Computed values

non-crystalline SiO2 with 4.1 surface OH groups per square nanometer, reaction O-H* + MoO2Cl2 → O-MoO2Cl* + HCl at a full inhibitor layer of (3-aminopropyl)triethoxysilane (bound by APTES + H* → SiC7H18NO2* + C2H6O; 1.4 per nm²), 10 Pa gas pressure, 1.45 nm² cell by transition-state theory on optB88-vdW//r2SCAN+rVV10 (remark: not checked against measurements; an unconfirmed saddle; one patch of a glass that a learned potential made; the slab has a lower form; with estimated vibrations) → Arrhenius activation energy of the reaction from the adsorbed state at 400 °C 1.18 eV, log10 of the forward rate constant from the adsorbed state (s⁻¹) at 400 °C 4.4, log10(k_rev/s⁻¹) at 400 °C 11.9, log10 of the reaction probability at 400 °C -7.0